First-principles data

Q: What does r²SCAN give for CaLaPtZn in Amm2, #38?
A: The worst-axis ρ_0λ is 25.4 ×10⁻¹⁶ Ω m².

Task: estimate the r2SCAN+rVV10 result for 2H-GaSb.
Answer: distance between the nearest gallium and antimony atoms 2.64 Å